According to r2SCAN + Landauer transport, H occupying an interstitial site at the CsCl-type RuAl Σ5 (210)/[001] symmetric tilt grain boundary (2.51 solutes per nm² of boundary) (remark: this method missed its lab check on pure metals' clean boundaries; may not be converged) has a ΔRA relative to the clean boundary of 0.22 fΩ m², an AR of 2.03 fΩ m², a ⟨R⟩, average electron reflection probability of 73.1 % and a conductance per area from the Landauer formula of 0.3603 ×10¹⁵ S/m².